Formula; System; Method; Remark; Result
amorphous HfO2 with 6.7 OH/nm²; "reaction O-H* + ZnEt2 → O-ZnEt* + C2H6 (ZnEt2 = diethylzinc) at a full inhibitor layer of aniline (bound by aniline + OH* → C6H6N* + H2O; 4.2 per nm²), 1.19 nm² cell"; optB88-vdW//r²SCAN+rVV10; "not checked against measurements; one patch of a glass that a learned potential made"; "transition-state energy (relative to the separated reactants) 0.69 eV; activation barrier (from the adsorbed state) 1.38 eV; shift of the transition-state energy by the inhibitor (inhibited less uninhibited surface, each at its best site) 1.00 eV; reaction energy (from the separated reactants to the adsorbed products) -1.21 eV; reaction energy (from the separated reactants to the separated products) -1.21 eV"
bare Ru(0001) slab; "reaction Rh(acac)3 → C15H20O6Rh* + H* (by C-H scission; Rh(acac)3 = tris(acetylacetonato)rhodium) at a full inhibitor layer of (dimethylamino)trimethylsilane (bound by SiMe3(NMe2) → SiC5H14N* + ½ H2; 1.9 per nm²), less one molecule per cell,, 1.57 nm² cell"; rev-vdW-DF2//r²SCAN+rVV10; "not checked against measurements; a higher saddle may lie on the way; an unconfirmed saddle"; "transition-state energy (relative to the separated reactants) -1.18 eV; activation barrier (from the adsorbed state) 0.23 eV; shift of the transition-state energy by the inhibitor (inhibited less uninhibited surface, each at its best site) 1.46 eV"
bare Cu(111); "reaction Cu-[C4H11Si]* + HfCl4 → Cu-HfCl3* + [C4H11Si]Cl at a full inhibitor layer of butylsilane (bound by SiH3(nBu) → SiC4H11* + ½ H2; 6.1 per nm²), 1.48 nm² cell"; rev-vdW-DF2//r²SCAN+rVV10; "not checked against measurements; a surface atom is drawn up, over an unknown barrier; from a constrained structure, not a true saddle"; "transition-state energy (relative to the separated reactants) 6.53 eV; activation barrier (from the adsorbed state) 6.83 eV"
bare W(110) slab; "reaction [C4H9S]* + MoO2Cl2 → Cl* + [C4H9S]MoO2Cl* at a full inhibitor layer of butanethiol (bound by BuSH → C4H9S* + ½ H2; 6.1 per nm²), 1.48 nm² cell"; r²SCAN+rVV10; "not checked against measurements; the top may be a constrained point on the way into the layer"; transition-state energy (relative to the separated reactants) 1.37 eV